{"compound": "Pt3PdSi4", "space_group": "Pm, no. 6", "system": "uniaxial strain ∥ [100]: +2%", "method": "SevenNet-0 (machine-learned potential)", "energy difference ΔE with respect to the unstrained lattice [meV per atom]": 1.497, "σ_uniaxial (tensile > 0) [GPa]": 1.533}
{"compound": "ZrVC2", "space_group": "P4/mmm, no. 123", "method": "DFT (PBEsol)", "DOS within ~0.2 eV of EF [states/eV per atom]": 0.471, "average electron speed at the Fermi level [10⁵ m/s]": 4.021, "G_Hill [GPa]": 181.3, "modulus of elasticity (Hill average) [GPa]": 440.8, "single-crystal elastic constant C11 [GPa]": 489.4, "single-crystal elastic constant C12 [GPa]": 167.7}